First-principles data

crystal	case	theory	remark	result
missing O atom near the interface of amorphous SiO2 with amorphous InGaZnO4	1.6 Å into the amorphous SiO2 from interface 1, total charge 0, reaction: the O vacancy + H2 → 2 H on its cations	r2SCAN+rVV10	one path at one site in one model; the bonds that change differ from those named; may include a change elsewhere in the stack; not checked against measurements	forward activation energy 1.63 eV; activation energy of the reverse reaction 2.05 eV; reaction energy, ΔE -0.42 eV
Si dangling bond (backed by two Si and one O) near the interface of SiO2 on Si(001) (model 3)	0.7 Å into the Si from interface 2, total charge 0, reaction: Si-H → H in one of that atom's back bonds	DFT (r2SCAN)	one path at one site in one model; the same calculation in HSE06 missed its lab check	forward activation energy 1.87 eV; activation energy of the reverse reaction 0.04 eV; reaction energy, ΔE 1.83 eV
a Si dangling bond (backed by three C) near the interface of SiO2 on the polar faces of 4H-SiC	0.8 Å into the 4H-SiC from interface 1, the Si face, (0001), of 4H-SiC against SiO2, total charge -1, reaction: Si-H + H in a bond of the channel → bare Si + H2	DFT (r2SCAN)	one path at one site in one model; the bonds that change differ from those named; an end point may not be fully relaxed; more than one step, with one saddle converged; the reactants have a lower arrangement; the same calculation in HSE06 missed its lab check	forward activation energy 0.23 eV
a Si dangling bond (backed by two O and one Si) near the interface of SiO2 on Si0.75Ge0.25(110) strained to Si	1.4 Å into the amorphous SiO2 from interface 1, total charge 0, reaction: Si-H + H2O → Si-OH + H2	r2SCAN+rVV10	one path at one site in one model; not checked against measurements	forward activation energy 1.65 eV